First-principles data

According to r2SCAN+U, VP2O7 in No. 2 (remark: the magnetic order is undecided) has a magnetic moment per atom of 0.1 μ_B/atom. At the r2SCAN+D4 level, Ac7O8Te2 in No. 139 shows a magnetic moment per atom of 0.0 μ_B/atom. At the DFT (r2SCAN) level, Li2SrB13 in No. 65 shows a magnetic moment per atom of 0.0 μ_B/atom. At the r2SCANh level, SrTe2O7 in No. 19 shows a magnetic moment per atom of 0.0 μ_B/atom. At the DFT (r2SCAN) level, ReIr3Pt2 in P2/m shows a magnetic moment per atom of 0.0 μ_B/atom. According to r2SCAN+rVV10, Ta4SbAs3 in No. 25 has a magnetic moment per atom of 0.0 μ_B/atom. According to hybrid DFT (HSE06), Be3Ga4AlSi3BN12 in No. 7 has a magnetic moment per atom of 0.0 μ_B/atom. At the r2SCAN+rVV10 level, CsAg4Cd5 in P4/nmm shows a magnetic moment per atom of 0.0 μ_B/atom. According to r2SCAN+rVV10, CsW3S7 in No. 5 has a magnetic moment per atom of 0.0 μ_B/atom. According to r2SCAN+rVV10, CuMg3AlTe5 in P21 has a magnetic moment per atom of 0.0 μ_B/atom. According to DFT (r2SCAN), Ba2SnB6O6S6 in No. 148 has a magnetic moment per atom of 0.0 μ_B/atom. At the DFT (r2SCAN) level, CaYPd6B in No. 216 shows a magnetic moment per atom of 0.0 μ_B/atom. At the DFT (LDA) level, KNaCaY2ZrSb2SeCl2 in P4/nmm shows a magnetic moment per atom of 0.0 μ_B/atom. At the r2SCAN+rVV10 level, MoGa6Al7Sb7As7 in R3 (remark: the magnetic order is undecided) shows a magnetic moment per atom of 0.1 μ_B/atom. According to r2SCAN+rVV10, BiIn3Te4 in No. 221 has a magnetic moment per atom of 0.0 μ_B/atom. According to r2SCAN+rVV10, SnS2 in No. 74 has a magnetic moment per atom of 0.0 μ_B/atom. According to hybrid DFT (HSE06), antiperovskite Ca3SnO in No. 221 has a magnetic moment per atom of 0.0 μ_B/atom. At the DFT (r2SCAN) level, Ti8Ir4PtAu3Zn2 in No. 65 (remark: the magnetic order is undecided) shows a magnetic moment per atom of 0.0 μ_B/atom. At the DFT (r2SCAN) level, Sr2Ho3Ir4Ge10 in No. 127 (remark: 4f moments left out) shows a magnetic moment per atom of 0.0 μ_B/atom. At the DFT (r2SCAN) level, Y2Zr3N4 in No. 166 shows a magnetic moment per atom of 0.0 μ_B/atom. At the DFT (r2SCAN) level, HfTaSi in No. 139 shows a magnetic moment per atom of 0.0 μ_B/atom. According to r2SCANh, Ba31LaTi7BN32 in No. 1 has a magnetic moment per atom of 0.0 μ_B/atom. According to DFT (r2SCAN), ZrBeSi in No. 194 has a magnetic moment per atom of 0.0 μ_B/atom. According to DFT (r2SCAN), Fe2Cu in No. 12 (remark: the magnetic order is undecided) has a magnetic moment per atom of 1.8 μ_B/atom. According to DFT (r2SCAN), Hf3Si4SbTe in No. 63 has a magnetic moment per atom of 0.0 μ_B/atom. At the DFT (r2SCAN) level, BaW6N9 in No. 189 shows a magnetic moment per atom of 0.0 μ_B/atom. According to DFT (r2SCAN), Ta2O5 in No. 20 has a magnetic moment per atom of 0.0 μ_B/atom. According to DFT (r2SCAN), TiWBC in No. 63 has a magnetic moment per atom of 0.0 μ_B/atom. At the DFT (r2SCAN) level, Pt6SnSb in No. 99 shows a magnetic moment per atom of 0.0 μ_B/atom. According to DFT (r2SCAN), Cs11La13N2Se18S5 in No. 6 has a magnetic moment per atom of 0.0 μ_B/atom. At the DFT (r2SCAN) level, Fe3CoB8 in No. 6 shows a magnetic moment per atom of 0.1 μ_B/atom. At the DFT (r2SCAN) level, Hf2Si3 in No. 10 shows a magnetic moment per atom of 0.0 μ_B/atom.